* methylated amorphous SiO2 with 2.8 Si-CH3/nm² and 1.4 OH/nm² (model of SiOCH), reaction Ru(chd)(CO)3 → Ru(chd)(CO)2* + CO (Ru(chd)(CO)3 = tricarbonyl(1,3-cyclohexadiene)ruthenium) at a full inhibitor layer of (dimethylamino)trimethylsilane (bound by SiMe3(NMe2) + H* → SiC3H9* + C2H7N; 0.7 per nm²), 1.45 nm² supercell: r2SCAN+rVV10 (remark: one patch of a glass that a learned potential made; the slab may have a lower form) Bader charge of the reacting O atom at the transition state -1.67 e, Bader charge of the reacting Ru atom at the transition state 0.80 e, Bader charge of the reacting C atom at the transition state 1.16 e